When yttrium(III) telluride (Y$_{2}$Te$_{3}$) [P$\bar{1}$] is calculated with r²SCAN + spin-orbit coupling, the spin splitting of the valence band is 0.00 meV, the VB spin-splitting coefficient α is 0.00 eV Å, the spin-splitting energy ΔE (CB) is 0.00 meV and the spin-splitting parameter α of the conduction band is 0.00 eV Å.
We ran r²SCAN + spin-orbit coupling on Ra$_{2}$ZnSb$_{2}$ [Ibam] and found that its spin splitting of the valence band is 0.00 meV, its VB spin-splitting coefficient α is 0.00 eV Å, its spin-splitting energy ΔE (CB) is 0.00 meV and its spin-splitting parameter α of the conduction band is 0.00 eV Å.
When silicon tetrachloride (SiCl$_{4}$) [P2$_{1}$/c] is calculated with r²SCAN + spin-orbit coupling, the spin splitting of the valence band is 0.00 meV, the VB spin-splitting coefficient α is 0.00 eV Å, the spin-splitting energy ΔE (CB) is 0.00 meV and the spin-splitting parameter α of the conduction band is 0.00 eV Å.
When FrLi2P [Pmmn] is calculated with r²SCAN + spin-orbit coupling, the spin splitting of the valence band is 0.00 meV, the VB spin-splitting coefficient α is 0.00 eV Å, the spin-splitting energy ΔE (CB) is 0.00 meV and the spin-splitting parameter α of the conduction band is 0.00 eV Å.